Computed values

Compound  Case  Method  Remark  Transition-state energy relative to the adsorbed reactant [eV]  E_TS − E(gas-phase reactant) [eV]
Ru(101̄5) surface reaction CpH_ads → Cp_ads + H_ads  -  r²SCAN+rVV10//rev-vdW-DF2  the same calculation in rev-vdW-DF2 missed its lab check  0.48  -2.70
reaction Al(dmap)(CH3)2* → Al(dmap)(CH3)* + CH3* on Al/Ni-terminated NiAl(110)  dmap: 1-dimethylamino-2-propoxide  r²SCAN+rVV10//rev-vdW-DF2  the same calculation in rev-vdW-DF2 missed its lab check  0.37  -1.17